First-principles data

## bare β-Si3N4(0001), surface Si atom (bonded to 3 N, and to Cl of the adsorbate; 0.2 Å below the adsorbate-free surface's top heavy atom) beside reacted AlMe2Cl (split into Al (on N), 2 × CH3 (on Si) and Cl (on Si)), coverage 0.67 per nm²
r2SCAN+rVV10 results
remark: the surface is metastable, as it has a lower form; other products may be lower
distance from Si to its nearest bonded N neighbour: 1.71 Å
longest Si–N bond: 1.76 Å
interatomic distance of the Si-Cl bond (substrate to adsorbate): 2.06 Å

## bare RuAl(110), Si atom (in C4H12N2Si; bonded to 2 N, and to 2 Ru and Al of the surface) of reacted SiH2(NMe2)2 (split into C4H12N2Si (on Al and Ru) and 2 × H (on Ru)), coverage 1.00 per nm²
r2SCAN+rVV10 results
remark: other products may be lower
distance from Si to its nearest bonded N neighbour: 1.73 Å
longest Si–N bond: 1.83 Å
adsorbate–substrate bond distance d(Si–Ru): 2.35 Å
adsorbate–substrate bond distance d(Si–Al): 2.62 Å
vertical distance above the highest heavy atom of the adsorbate-free surface: 1.9 Å